DFT results

Formula & Symmetry & Case & Functional & Remark & Result \\
\hline
Hf$_{4}$MoGa & P4/mcc & - & MN15-L & - & mean density of states in a window of roughly ±0.4 eV centred on E$_{F}$ 0.883 states/eV per atom \\
NaScSSe & R3m & - & optB88-vdW & - & volume 21.7 Å3/atom \\
Ti$_{3}$MoN$_{4}$ & R$\bar{3}$m & - & rSCAN & - & mean density of states in a window of roughly ±0.2 eV centred on E$_{F}$ 0.467 states/eV per atom \\
Pb$_{2}$GeO$_{4}$ & Pnma & - & r2SCAN meta-GGA & - & calculated direct gap E$_{g}$,dir 3.324 eV \\
Hf$_{8}$Ru$_{3}$Pd & P4/mmm & - & BLYP & doubtful: it includes the strain energy of another functional's geometry & E$_{form}$ -0.49 eV atom⁻¹ \\
LiYbRhSb & F$\bar{4}$3m & - & r²SCAN+rVV10 & - & volume 17.8 Å3/atom \\
Ni$_{4}$Rh$_{5}$Zn & P4/mmm & - & LAK & - & mean density of states in a window of roughly ±0.2 eV centred on E$_{F}$ 1.279 states/eV per atom \\
BiNi$_{2}$GaO$_{6}$ & R3 & -1.2% biaxial strain in the (11-20) plane & HSE06 hybrid DFT & - & volume 10.5 Å3/atom \\